Simulation summary

Crystal; Space group; Method; D(E) averaged from about 0.2 eV below to about 0.2 eV above EF [states/eV per atom]
Au2CuSn4; R-3m; DFT (r2SCAN); 0.387